Simulation summary

- a-In-Ga-O (cation ratio In:Ga = 3:1), O atom (bonded to 2 In and 1 Ga; 3.78 Å from the defect) at interstitial H (charge -1; as a hydroxyl; nearest metals In at 2.6 Å, In at 2.6 Å, In at 2.7 Å, Ga at 2.8 Å and Ga at 2.9 Å): LAK on r2SCAN geometries (remark: such values missed their lab check; a learned potential made the glass; it may ionize in a larger cell; metals trap two of the electrons, and in HSE06 such forms are almost never as stable as charge +1) ¹⁷O NMR quadrupolar coupling parameter C_Q 4.80 MHz
- dissociation of Co(CO)2(NO)(PH3)⁺ into Co(CO)2(NO) and PH3⁺ in the gas phase: ωB97M-V//ωB97X-D3(BJ) (remark: not checked against measurements; spin-contaminated) dissociation energy (T = 0 K) 3.87 eV
- otherwise clean, siloxane-terminated (0001) surface of α-quartz SiO2 at an adsorbed HF coverage of 7.0 nm⁻², reaction HF(g) → HF(surface, split or whole), 1.44 nm² surface cell: rev-vdW-DF2//r2SCAN+rVV10 (remark: not checked against measurements; a rebuilt layer, which a real surface needn't reach) coverage-averaged reaction energy, 0 → this coverage -1.13 eV, mean energy of reaction for raising the coverage from 4.9 per nm² to this value -0.63 eV
- initially bare InP(110) surface at HF coverage of 6.1 nm⁻², 1.47 nm² surface cell: HSE06//r2SCAN+rVV10 (remark: r2SCAN+rVV10 missed its lab check on level shifts) vacuum-referenced VBM of the slab's upper half -6.14 eV, lowest unoccupied eigenvalue of the upper half of the slab, aligned to the vacuum level -4.25 eV
- H3PO4-assisted hydrolysis of the B-O bond in B(OH)F-OSi(OH)3 (a borosilicate glass cluster model) in aqueous solution, 3 additional explicit water molecules, 1 M etchant, associative mechanism: PBE0-D3(BJ)/SMD//B3LYP-D4 (remark: this method missed its lab check; the change with temperature is unreliable) per-bond log10 TST rate (rate in s⁻¹) for 1 M etchant at T = 80 °C 4.7, per-bond log10 TST rate (rate in s⁻¹) for 1 M etchant at T = 160 °C 4.0
- gas-phase dissociative ionization e⁻ + TaEtCl → TaCl + C2H5⁺ + 2 e⁻: PBE0-D3(BJ)//ωB97X-D3(BJ) (remark: not checked against measurements; a ground state's spin is unsure) thermodynamic energy threshold E_thr at 0 K 11.42 eV
- bare Cu(111) surface, Cl atom (bonded to 3 Cu of the surface; one of 2 alike) of reacted CCl4 (split into CCl2 (on Cu) and 2 × Cl (on Cu)), adsorption density 1.14 nm⁻²: r2SCAN+rVV10 (remark: other products may be lower) shortest Cl–Cu bond length to the surface 2.34 Å, longest Cl–Cu(surf) bond length 2.39 Å, z − z(top heavy atom of the adsorbate-free surface) 1.9 Å
- SiF2CH3* → CH3* + SiF2* step on the Si-terminated PtSi(011) surface, indexed with b < a < c: r2SCAN+rVV10//rev-vdW-DF2 (remark: not checked against measurements) reaction energy E_rxn, non-interacting separate adsorbates -0.28 eV
- amorphous InGaZnO4, O atom (bonded to 2 In, 1 Ga and 1 Zn; 3.93 Å from the defect) at interstitial H (charge -1; as a hydroxyl; nearest metals Ga at 2.4 Å, Ga at 2.5 Å, Zn at 2.8 Å, Ga at 2.9 Å and Ga at 3.1 Å): LAK on r2SCAN geometries (remark: such values missed their lab check; a learned potential made the glass; metals trap two of the electrons, and in HSE06 such forms are almost never as stable as charge +1) ¹⁷O NMR quadrupolar coupling parameter C_Q -1.84 MHz
- Mg_Al at the 180° domain wall parallel to (10-10) in hexagonal wurtzite AlN, IDB* boundary (zigzag), defect carrying charge -1, sheet density of one defect per 185 Å², wall translated with a flat profile: PBEsol on r2SCAN+rVV10 geometries (remark: not checked against measurements) clean-wall barrier for an equal wall area 5.594 eV
- amorphous In-Ga-Zn-O (In:Ga:Zn = 1:3:6), O atom (bonded to 1 Ga and 3 Zn; 3.48 Å from the defect) at an O vacancy (charge 0; the missing O was bonded to 1 In, 1 Ga and 1 Zn; nearest metals Ga at 1.7 Å, In at 1.8 Å, Zn at 2.5 Å, Zn at 3.3 Å and Zn at 3.5 Å): LAK on r2SCAN geometries (remark: such values missed their lab check; a learned potential made the glass) ¹⁷O NMR quadrupolar coupling parameter C_Q -2.65 MHz
- PdIn in Pm-3m, r2SCAN structure: LAK ballistic-limit conductance per cross-sectional area, current crossing the (001) plane 0.823 ×10¹⁵ S/m², ballistic-limit conductance per cross-sectional area, current crossing the (110) plane 0.811 ×10¹⁵ S/m², ballistic-limit conductance per cross-sectional area, current crossing the (111) plane 0.843 ×10¹⁵ S/m²
- S occupying an Al site at the coincidence-site-lattice Σ9 (221)[1-10] symmetric tilt boundary in CsCl-type RuAl, replacing aluminum 1.7 Å from the grain-boundary plane, one solute atom for every 0.80 nm²: r2SCAN meta-GGA (remark: not checked against measurements) segregation energy relative to a substitutional site in bulk RuAl (negative = favorable segregation) 0.09 eV
- amorphous In-Ga-Zn oxide (In:Ga:Zn = 3:1:1), O atom (of a hydroxyl; neighbours In at 2.12 Å (which has 7 O), In at 2.18 Å (6 O); H at 0.992 Å; 0.99 Å from the defect) at interstitial H (charge +1; as a hydroxyl; nearest metals In at 2.4 Å, In at 2.8 Å, Zn at 2.8 Å, In at 2.8 Å and In at 2.9 Å): r2SCAN meta-GGA (remark: not checked against measurements; a learned potential made the glass; without the cell's charged background, about 0.2 eV higher per unit of positive charge; with the core hole its sign may differ) initial-state contribution to the O 1s binding energy shift from the average over O atoms in the defect-free film 0.46 eV, initial-state chemical shift of the O 1s XPS binding energy from the same atom's defect-free value 0.99 eV
- 4H-silicon carbide in P63mc, #186, As_Si-F_C associate, lowest-energy configuration for each charge state: HSE06 hybrid DFT (remark: not checked against measurements) lowest diagonal component of the elastic dipole tensor in its principal axes, for charge state +1 and a Fermi level at the valence band edge (positive if it swells the crystal) 5.4 eV, middle eigenvalue of the elastic dipole tensor, charge state +1, EF at the valence band maximum (positive for lattice expansion) 13.0 eV, elastic dipole tensor, max. principal value (q = +1, EF at VBM, > 0 for expansion) 19.6 eV
- non-polar orthorhombic (Pbcn) HfO2 with uncompensated vacancies on 1.56% of the O sites, in its most stable orientation for a coherent match to the (001) plane of the polar polymorph under -2% biaxial strain, Hf32O63 supercell: DFT (PBEsol) (remark: not checked against measurements) ΔE relative to the polar Pca2_1 film 45.6 meV per formula unit
- BH on the (111) surface of iridium: optB88-vdW//rev-vdW-DF2 (remark: the same calculation in rev-vdW-DF2 missed its lab check) formation energy w.r.t. BH3(g) + H2(g) -2.07 eV
- wurtzite Al0.67Sc0.33N with Y on 2.08% of the cation sites, stress-free, one quasi-random Al31Sc16YN48 cell, uniform polarization reversal through the layered hexagonal structure: r2SCAN meta-GGA (remark: the same calculation in r2SCAN+rVV10 missed its lab check; real films switch at far lower fields) intrinsic coercive field for forward switching, from the steepest slope of the energy path 13.5 MV/cm, ideal coercive field from the steepest point of the switching energy profile, backward 13.9 MV/cm
- subsurface interstitial B under the Mo(110) surface, 1.8 B atoms/nm², most stable site up to 2.15 Å deep: BEEF-vdW on rescaled rev-vdW-DF2 geometries (remark: the same calculation in rev-vdW-DF2 missed its lab check on pure metals) E_abs(B) vs. BH3(g) − 3/2 H2(g) (exothermic if < 0) -0.21 eV, energy relative to the adsorbed state B* 0.55 eV
- Y5Pt3 in P63/mcm, #193, r2SCAN-optimized geometry: DFT (PBEsol) a-axis ρ₀λ figure of merit in the constant-mean-free-path approximation 29.4 ×10⁻¹⁶ Ω m², c-axis ρ₀λ figure of merit in the constant-mean-free-path approximation 12.9 ×10⁻¹⁶ Ω m², resistivity-mean free path product ρλ in the constant-λ approximation (from the orientationally averaged conductivity) 20.6 ×10⁻¹⁶ Ω m²
- α-arsenic telluride, point defect P_Te, 4i site, CN = 3 (As), d_avg = 2.80 Å, optimal growth limit for incorporation, with μ_P − μ_P(elemental) = 0 eV and μ_Te − μ_Te(elemental) = -0.01 eV: r2SCAN+rVV10 with HSE06 band edges (remark: not converged with the cell's size; not checked against measurements) ΔEf(q = +1) with the Fermi energy at the VBM 1.44 eV
- gaseous RhCl(NH2), name: amidochlororhodium: B2GP-PLYP-D3(BJ)//ωB97X-D3(BJ) (remark: not checked against measurements; a ground state's spin is unsure; spin-contaminated) ionisation energy (vertical) 9.27 eV, vertical electron affinity (VEA) 1.81 eV
- loss of Br⁺ from gas-phase SiBr2⁺ leaving neutral SiBr: ωB97M-V//ωB97X-D3(BJ) (remark: not checked against measurements) dissociation energy (T = 0 K) 6.13 eV
- Ru(0001), with a quarter layer of O in hcp hollows (2×2), C atom (bonded to 3 H and Si; C-Si 1.86 Å; one of 2 alike) of intact adsorbed SiMe3(NEt2), coverage 0.99 per nm²: r2SCAN ΔSCF on r2SCAN+rVV10 geometries (remark: not checked against measurements) initial-state part of the C 1s shift (relative to C bonded to 3 H and Si in gaseous SiMe3(NEt2), after adding the adsorbate-free surface's work function) 1.20 eV
- a-SiN:H ([H] = 20 at.%, cell composition Si44N62H26), reaction Si-H + NH3 → Si-NH2 + H2 of one molecule with one Si-H bond, one bond (1.48 Å) selected as representative, nearest neighbors of the attacked Si: H 1.48 Å, N 1.73 Å, N 1.74 Å, N 1.81 Å, leaving H bonded to 1 Si: r2SCAN on r2SCAN+rVV10 geometries (remark: not checked against measurements; the glass is a bond-switching model; includes a lasting rearrangement of the glass) energy of the unreacted molecule adjacent to the bond vs. the isolated molecule and guest-free glass 0.04 eV
- gas-phase ion-pair formation e⁻ + c-C5H10 → C5H9⁺ (SMILES [CH]1CCCC1) + H⁻ + e⁻, parent molecule: cyclopentane: r2SCAN-D4//ωB97X-D3(BJ) (remark: not checked against measurements) thermodynamic energy threshold E_thr at 0 K 10.30 eV
- PO* dissociation to O* and P* on the Co(0001) surface: rev-vdW-DF2 (remark: this method missed its lab check) intrinsic activation energy of the surface step, from the adsorbed reactant 0.59 eV
- SiI2CH3* dissociation to SiICH3* + I* over Si-terminated TiSi(210) (lattice constants b < c < a): optB88-vdW//rev-vdW-DF2 (remark: the same calculation in rev-vdW-DF2 missed its lab check; the top lies below the separated reactants or products) intrinsic activation energy of the surface step, from the adsorbed reactant 0.05 eV
- a free-standing (010) film of 6 cation layers cut from polar orthorhombic (Pca21) Hf0.5Zr0.5O2, polar axis c, Hf and Zr in alternate planes, with 1 × (O replaced by NH) on each face per 27 Å² cell: r2SCAN+rVV10 (remark: not checked against measurements; sensitive to the arrangement of H) average M–O_4c bond length at the lower-vacuum-level surface 2.20 Å, mean Bader (AIM) charge per O atom bonded to 4 cations at the face whose vacuum level lies lower -1.35 e
- hydroxylated wurtzite ZnO(10-10), with 3.0 terminal OH, 3.0 bridging OH and 3.0 H2O per nm², reaction O-H* + ZrCl4 → O-ZrCl3* + HCl (first ligand exchange), 1.34 nm² surface cell: transition-state theory on rev-vdW-DF2//r2SCAN+rVV10 (remark: r2SCAN+rVV10 missed its lab check on barriers; other bonds change too; the saddle may be that of another motion) log10 of the rate constant in s⁻¹ from the adsorbed state at 100 °C -2.5, log10 of the rate constant in s⁻¹ from the adsorbed state at 200 °C 0.5, log10 of the rate constant in s⁻¹ from the adsorbed state at 300 °C 2.5, log10 of the rate constant in s⁻¹ from the adsorbed state at 400 °C 3.9
- rutile magnesium fluoride in P42/mnm, #136, point defect P_i, atoms exchanged with reservoirs of the pure elements: r2SCAN with HSE06 band edges (remark: a lower state may be missing; not checked against measurements) defect formation energy at mid-gap 6.34 eV, lowest-formation-energy charge state at midgap 1 e
- diamond-cubic germanium in Fd-3m, #227, B_Ge-H_i associate, at the measured lattice, charge 0, C3v symmetry, local vibrational mode: the 3rd highest of 4: r2SCAN meta-GGA (remark: less sure, as it changed much in a smaller cell) harmonic vibrational frequency 509 1/cm, harmonic wavenumber with deuterium substituted for the hydrogen atom of the defect 502 1/cm, harmonic LVM frequency for ¹⁰B instead of ¹¹B at the defect B site 532 1/cm